First-principles data

We ran optB88-vdW//r²SCAN+rVV10 on HfCl4 adsorbed on α-cristobalite SiO2(101) slab terminated with NH2 at 4.9 groups/nm² (1.63 nm² cell) (remark: not checked against measurements; the slab has a lower form; the surface is metastable, as it has a lower form) and found that its molecular ΔE_ads (negative for binding) is -1.67 eV.